{"formula": "TiRhCo2 intermetallic", "sg": "No. 139", "case": "under 4.5 GPa", "xc": "r2SCAN-L", "average volume per atom [Å³ per atom]": 12}
{"formula": "sodium strontium antimonide (NaSrSb)", "sg": "No. 216", "xc": "TM", "average volume per atom [Å³ per atom]": 36}
{"formula": "Ga3TeSe2", "sg": "No. 8", "case": "(001) in-plane biaxial strain of -0.5%", "xc": "rVV10", "average volume per atom [Å³ per atom]": 28}
{"formula": "SrCaPt2Cd intermetallic", "sg": "No. 44", "xc": "HISS+SOC", "average volume per atom [Å³ per atom]": 24}